DFT results

We ran PBEsol ΔSCF on r2SCAN+rVV10 geometries on a surface Ru atom (bonded to 9 Ru, and to 2 C of the adsorbate; 0.1 Å above the adsorbate-free surface's top heavy atom) beside intact adsorbed Pt(MeCp)Me3 on clean (0001) surface of ruthenium (coverage 0.99 per nm²) (remark: its lab check passed, but had no case like this; partly dissociated, with a bond stretched by over 18%; at best metastable, as a reacted form is lower) and found that its core-level Ru 3d5/2 binding energy (from the Fermi level, calibrated to one measured line) is 279.78 eV and its core-level Ru 3d5/2 binding-energy shift (relative to the substrate's own line) is -0.21 eV.